Computed values

## ZnBi₂MnO₆ (R3, No. 146)
PBE+U results
unit cell dimension a: 5.610 Å
lattice parameter c: 13.89 Å